When the gas-phase ligand exchange NbH3Cp2 + SiH2Cl2 → NbH2Cp2Cl + SiH3Cl is calculated with ωB97X-D3(BJ), the reaction entropy at 298 K and 1 bar is -0.5 J/(mol K) and the zero-point contribution to the reaction enthalpy is 0.5 kJ/mol.